Computed values

When the reaction O-[C3H9Si]* + HfCp(NMe2)3 → O-Hf(C5H5)(NMe2)2* + [C3H9Si]NMe2 (HfCp(NMe2)3 = (cyclopentadienyl)tris(dimethylamido)hafnium) at a full inhibitor layer of (dimethylamino)trimethylsilane (bound by SiMe3(NMe2) + H* → SiC3H9* + C2H7N; 2.8 per nm²), less one molecule per cell, on amorphous SiO2 film surface with an areal OH density of 4.1/nm² (in-plane cell area 1.45 nm², pressure of the gas 10 Pa) is calculated with transition-state theory on optB88-vdW//r2SCAN+rVV10 (remark: not checked against measurements; one patch of a glass that a learned potential made; the slab has a lower form; with estimated vibrations), the log10 of the net rate per site in s⁻¹ at 150 °C, ignoring competing reactions is -24.6, the log10 of the net rate per site in s⁻¹ at 250 °C, ignoring competing reactions is -20.6 and the log10 of the net rate per site in s⁻¹ at 350 °C, ignoring competing reactions is -17.9.